1. reactant-side complex (gas-phase protolysis, SnCl2 + N2H4 → Sn(NH2NH)Cl + HCl), calculated as a singlet: PW6B95-D3(BJ)//ωB97X-D3(BJ) (remark: not checked against measurements) enthalpy at 298 K relative to the separated reactants -96.1 kJ/mol
2. Ni(PF3)3···Si2H6 precursor complex on the gas-phase oxidative-addition pathway to Ni(SiH3)2(PF3)3, calculated as a singlet: ωB97M-V//ωB97X-D3(BJ) (remark: not checked against measurements) enthalpy at 298 K relative to the separated reactants -73.5 kJ/mol
3. complex of Al(C2H5)F2 with Al(C2H5)2F formed when AlF3 and Al(C2H5)3 exchange ligands in the gas phase, calculated as a singlet: PW6B95-D3(BJ)//ωB97X-D3(BJ) (remark: not checked against measurements) enthalpy at 298 K relative to the separated reactants -232.2 kJ/mol
4. reactant complex of the gas-phase abstraction Ru(C2H5)Cp(CO)2 + H → Ru(C2H4)Cp(CO)2 + H2, multiplicity = 2: PW6B95-D3(BJ)//ωB97X-D3(BJ) (remark: not checked against measurements) enthalpy at 298 K relative to the separated reactants -1.1 kJ/mol
5. product complex of the gas-phase silylation Cu(Me-amd) + Si2H6 → Cu(SiH3) + SiH3N(C(CH3)(NCH3))(CH3), singlet; Me-amd: N,N'-dimethylacetamidinate: PW6B95-D3(BJ)//ωB97X-D3(BJ) (remark: not checked against measurements) enthalpy at 298 K relative to the separated reactants -179.3 kJ/mol
6. reactant complex of the gas-phase ligand exchange Ru(EtCp)2 + AlCl3 → Ru(EtCp)Cl + Al(EtCp)Cl2, calculated as a singlet: r2SCAN-D4//ωB97X-D3(BJ) (remark: not checked against measurements) enthalpy at 298 K relative to the separated reactants -74.3 kJ/mol
7. an intermediate of the gas-phase ligand exchange TiI4 + Al(CH3)2Cl → TiClI3 + Al(CH3)2I, singlet, with both the old and the new bonds: r2SCAN-D4//ωB97X-D3(BJ) (remark: not checked against measurements) enthalpy at 298 K relative to the separated reactants -33.6 kJ/mol
8. precursor complex for gas-phase conversion of MoOF4 and Si(OCH3)(OSiH3)3 into MoO(CH3O)F3 and SiF(OSiH3)3, singlet; second reactant: a molecular model of a methoxy group; surface modeled: silica: PW6B95-D3(BJ)//ωB97X-D3(BJ) (remark: not checked against measurements) enthalpy at 298 K relative to the separated reactants -78.9 kJ/mol